Computed values

| Formula | Space group | Theory | Remark | Result |
|---|---|---|---|---|
| CuGePTe | R3m | SevenNet-0 (machine-learned potential) | - | C44 7.66 GPa; Voigt-Reuss-Hill Poisson ratio ν_VRH 0.452 |
| ZrRhCoAl | F-43m | hybrid DFT (HSE06) | not the ground state | C44 94.30 GPa; maximum local spin moment 1.597 Bohr magnetons; Voigt-Reuss-Hill Poisson ratio ν_VRH 0.290; isotropic aggregate V_P 5.941 km s⁻¹; polycrystalline shear wave velocity 3.232 km s⁻¹; θ_D from elastic constants 434.6 K |